First-principles data

According to DFT-r2SCAN, dissolved Mo in AlOs in Pm3̄m (chemical potentials bounded by the elemental phases or spontaneous vacancy formation, competing compounds not considered) (remark: this method missed its lab check; this route is in doubt) has an equilibrium activation energy of diffusion by Os vacancies, from its most stable site (Os-rich) of 5.48 eV and an equilibrium activation energy of diffusion by Os vacancies, from its most stable site (Al-rich) of 3.21 eV.